Simulation summary

RPBE at r2SCAN's lattice gives the point defect B$_{i}$ in 4H-SiC (4H polytype, charge +1, C3v symmetry) a mean distance from B to 3 C neighbours (for the defect's B) of 1.738 Å.